DFT results

Task: estimate the HSE12s result for ScHf3O2S2 (space group P3m1).
Answer: atomic volume 14.0 A^3/atom